According to r2SCAN+rVV10, Cs₂BaSnO₄ (I-4) has an EFG tensor eigenvalue Vzz for O of 8.23 ×10²¹ V/m², a ηQ(O) of 0.42, a size of the O NMR quadrupolar coupling CQ of 5.09 MHz and a frequency of the uppermost O NQR line of 1.48 MHz. According to r2SCAN, Mg₆Pd₅As (Immm) has an EFG tensor eigenvalue Vzz for As of -5.93 ×10²¹ V/m², a ηQ(As) of 0.78, a size of the As NMR quadrupolar coupling CQ of 44.6 MHz and a frequency of the uppermost As NQR line of 24.4 MHz. At the r2SCAN level, MgZr₆Bi (Amm2) shows an EFG tensor eigenvalue Vzz for Mg of 2.19 ×10²¹ V/m², a ηQ(Mg) of 0.21, a size of the Mg NMR quadrupolar coupling CQ of 10.5 MHz, a frequency of the uppermost Mg NQR line of 3.13 MHz, an EFG tensor eigenvalue Vzz for Bi of 10.1 ×10²¹ V/m² and a ηQ(Bi) of 0.38. According to r2SCAN+rVV10, K2UZr2Te6 (C2/m) has an EFG tensor eigenvalue Vzz for K of -1.05 ×10²¹ V/m², a ηQ(K) of 0.24, a size of the K NMR quadrupolar coupling CQ of 1.53 MHz, a frequency of the uppermost K NQR line of 0.772 MHz, an EFG tensor eigenvalue Vzz for Zr of -2.59 ×10²¹ V/m² and a ηQ(Zr) of 0.00. According to r2SCAN, B20 cobalt monosilicide (P2₁3) has an EFG tensor eigenvalue Vzz for Co of 0.50 ×10²¹ V/m², a ηQ(Co) of 0.00, a size of the Co NMR quadrupolar coupling CQ of 5.05 MHz, a frequency of the uppermost Co NQR line of 1.08 MHz, an EFG tensor eigenvalue Vzz for Si of -2.39 ×10²¹ V/m² and a ηQ(Si) of 0.00. At the r2SCAN+rVV10 level, Rb₂KGaSb₂ (Ibam) shows an EFG tensor eigenvalue Vzz for Sb of -26.2 ×10²¹ V/m², a ηQ(Sb) of 0.34, a size of the Sb NMR quadrupolar coupling CQ of 344 MHz and a frequency of the uppermost Sb NQR line of 101 MHz. According to r2SCAN, BaNd2ZnS5 (I4/mcm) has an EFG tensor eigenvalue Vzz for Ba of -4.27 ×10²¹ V/m², a ηQ(Ba) of 0.00, a size of the Ba NMR quadrupolar coupling CQ of 24.4 MHz, a frequency of the uppermost Ba NQR line of 12.2 MHz, an EFG tensor eigenvalue Vzz for Zn of -2.98 ×10²¹ V/m² and a ηQ(Zn) of 0.00. At the r2SCAN level, LaFe₂Si₂ (I4/mmm) shows an EFG tensor eigenvalue Vzz for Si of 3.47 ×10²¹ V/m² and a ηQ(Si) of 0.18.